Computed values

We ran r²SCAN+rVV10 on a Sb_Se center in monoclinic Pb₃S₂Se (C2/c, No. 15) (1 of 6 replaced) (remark: doubtful) and found that its substitution energy is 1.92 eV.
We ran r²SCAN on an O_N center (next to 6 Ta) in trigonal Ta₂Nb₄C₃N₃ (P3̄m1, No. 164) (1 of 12 replaced) and found that its substitution energy is -1.24 eV.
We ran r²SCAN on a Li_Ti center in titanium nitride (1 of 16 replaced) and found that its substitution energy is 1.38 eV.
We ran MACE-MPA-0 (machine-learned potential) on a Ga_Si center (next to 1 C) in orthorhombic Si₆CGe₅ (C222, No. 21) (1 of 12 replaced) and found that its substitution energy is -0.10 eV.
When an Y_Sr center in cubic SrAuP (P2₁3, No. 198) (1 of 8 replaced) is calculated with PET-OMat-S+D3(BJ) (machine-learned potential), the substitution energy is -0.04 eV.
When an Au_Cu center in orthorhombic CaCu₂O₃ (Pmmn, No. 59) (1 of 16 replaced) is calculated with PET-OMAD-S (machine-learned potential), the substitution energy is 1.37 eV.
When Nb substituting for Sn in fluorite-type PtSn2 (Fm-3m) (1 in 16) is calculated with HSE (remark: doubtful), the substitution energy is 0.24 eV.
We ran rVV10 on a Sb_Mo center (site 3 of 4) in triclinic TaMo₄Se₁₀ (P1, No. 1) (1 of 8 replaced) and found that its substitution energy is 3.17 eV.
When a Ge_B center (next to 4 As) in rhombohedral B₄PAs₂Sb (R3m, No. 160) (1 of 16 replaced) is calculated with PBEsol+D3 (remark: doubtful: it includes the strain energy of another functional's geometry), the substitution energy is 2.07 eV.
We ran r²SCAN on a Ge_Ga center in hexagonal ScGaAl (P6̄m2, No. 187) (1 of 12 replaced) (remark: doubtful) and found that its substitution energy is 0.30 eV.
When a Sr_Zr center in cubic Zr₄Co₇Ge₆ (Im3̄m, No. 229) (1 of 8 replaced) is calculated with GGA-PBEsol, the substitution energy is 2.57 eV.
When Sn substituting for Al in YAlN2 (P-4m2) (1 in 8) is calculated with HSE (remark: doubtful: it includes the strain energy of another functional's geometry), the substitution energy is 3.58 eV.
When Zr substituting for V (site 1 of 2) in Ta3NbV2C6 (P4mm) (1 in 8) is calculated with GGA-PBEsol, the substitution energy is -0.96 eV.
We ran HSE on a Zn_Al center in tetragonal Nb₂Al (I4/mcm, No. 140) (1 of 16 replaced) and found that its substitution energy is 0.70 eV.
When P substituting for O (6-fold site) in CsNaTiO3 (Cmcm) (1 in 18) is calculated with GGA-PBEsol (remark: doubtful: it relaxed to a cell whose proportions differ from the given one's by over 8%), the substitution energy is 6.22 eV.
We ran HSE on a Si_As center in hexagonal Hf₆MnAs₂ (P6̄2m, No. 189) (1 of 6 replaced) and found that its substitution energy is 0.71 eV.
We ran PET-OMat-S (machine-learned potential) on a Pt_Ni center (site 1 of 3) in monoclinic Ni₅AuAgIn₅ (Cm, No. 8) (1 of 15 replaced) and found that its substitution energy is -0.62 eV.
When a Ge_N center in aluminum nitride (1 of 24 replaced) is calculated with PET-OMat-S (machine-learned potential), the substitution energy is 7.98 eV.
We ran r²SCAN+SOC on Al substituting for Sn (site 2 of 3) in SnGe (P-1) (1 in 12) (remark: doubtful: it includes the strain energy of another functional's geometry) and found that its substitution energy is 0.17 eV.
When Co substituting for Pd in RuPdP (F-43m) (1 in 8) is calculated with MS0 (remark: doubtful: it includes the strain energy of another functional's geometry), the substitution energy is 0.24 eV.
We ran GGA-PBEsol on a Co_Pd center in orthorhombic ZrRhPdAu (Pmmm, No. 47) (1 of 8 replaced) and found that its substitution energy is 0.68 eV.
We ran r²SCAN on Bi substituting for Sn (site 2 of 2) in CdSn3Se4 (P4/mmm) (1 in 12) and found that its substitution energy is 0.53 eV.
When Ga substituting for Al in Sr2AlNbO6 (Fm-3m) (1 in 4) is calculated with HSE (remark: doubtful: it includes the strain energy of another functional's geometry), the substitution energy is 3.22 eV.
When Ti substituting for Nb in TaNb2Mo3 (P4/mmm) (1 in 8) is calculated with r²SCAN, the substitution energy is 0.18 eV.
We ran GGA-PBEsol on a Ni_Co center (4-fold site) in hexagonal dicobalt phosphide (1 of 18 replaced) and found that its substitution energy is -0.01 eV.
When an Y_Zr center (site 1 of 3) in trigonal Zr₃SSe₅ (P3m1, No. 156) (1 of 12 replaced) is calculated with optB88-vdW (remark: doubtful: it includes the strain energy of another functional's geometry), the substitution energy is -0.19 eV.
When a Sn_Al center in orthorhombic Ag₄Zn₂Al (Cmmm, No. 65) (1 of 4 replaced) is calculated with GGA-PBEsol (remark: doubtful), the substitution energy is 0.42 eV.
When a Mg_Si center in hexagonal yttrium disilicide (P6/mmm, No. 191) (1 of 16 replaced) is calculated with WC (remark: doubtful: it includes the strain energy of another functional's geometry), the substitution energy is 0.23 eV.
When a Nb_Ta center (site 2 of 2) in monoclinic SrTa₂V₂O₁₁ (Cm, No. 8) (1 of 4 replaced) is calculated with GGA-PBEsol, the substitution energy is 0.71 eV.
We ran DFT-LDA on Au substituting for Co (next to 5 Hf and 2 Zr) in Hf3ZrCo2 (Pmc21) (1 in 8) (remark: doubtful: it includes the strain energy of another functional's geometry) and found that its substitution energy is 0.12 eV.
We ran HSE on a Te_Se center in rock salt cadmium selenide (1 of 27 replaced) (remark: doubtful: it includes the strain energy of another functional's geometry) and found that its substitution energy is 0.59 eV.
When a Se_Zn center in ilmenite-type zinc metasilicate (R3̄, No. 148) (1 of 8 replaced) is calculated with SCAN+rVV10 (remark: doubtful: it includes the strain energy of another functional's geometry), the substitution energy is 5.97 eV.